Ca2LaAlO (space group P4/mmm, No. 123) / MACE-MPA-0 (machine-learned potential) / volume 23.8 A^3/atom
ZrWSn2S8 (space group C2/m, No. 12) / GGA-PBEsol / Debye temperature (elastic) 254.9 K
ordered CdGe0.5Si0.5As2 (space group I-4, No. 82) / HSE / a-axis lattice constant 5.952 Å / lattice constant c 11.14 Å / ρ 5.263 g/cc / mean nearest-neighbor separation 2.448 Å / minimum first-shell distance around Cd 2.649 Å / longest Cd–X distance (X = first-shell neighbor) 2.654 Å
SrAl2C2 (space group P-3m1, No. 164) / TASK / CBM effective mass 0.35 mₑ
CdNiC2O6 (space group R-3, No. 148) / GGA-PBEsol / elastic stiffness constant C44 44.23 GPa / maximum atom-resolved spin moment 1.595 μ_B / Voigt-Reuss-Hill Poisson ratio ν_VRH 0.320 / isotropic aggregate VP 6.253 km/s / aggregate shear-wave velocity VS 3.218 km/s / Debye temperature (elastic) 497.8 K
ordered In0.5Ga0.5S (space group Ima2, No. 46) / HSE / theoretical bandgap energy 1.34 eV
Y2CuIn (space group Fm-3m) / r²SCAN / E_form -0.41 eV atom⁻¹
ordered In0.25Al0.75P0.75As0.25 (space group R3m, No. 160) / r²SCAN / theoretical bandgap energy 1.56 eV